r2SCAN run on low-density a-InGaZnO4 model with ρ = 4.75 g·cm⁻³, O atom (bonded to 2 Ga and 1 Zn; 2.58 Å from the defect) at an O vacancy (charge +2; the missing O was bonded to 2 In and 1 Ga; nearest metals In at 2.2 Å, Ga at 2.3 Å, Zn at 2.8 Å and In at 3.3 Å) (remark: such values missed their lab check; a learned potential made the glass; includes a lasting rearrangement of the glass) finished: ¹⁷O C_Q = 5.37 MHz, quadrupolar asymmetry parameter ηQ = 0.36